With DFT (r2SCAN), we obtain for ordered Sr0.5Ca0.5PbTe0.5Se0.5S (No. 6) a volume per atom of 29.3 Å³/atom. Calculations on Pd4Al3 (Immm) with r2SCAN+SOC yield a volume per atom of 14.6 Å³/atom.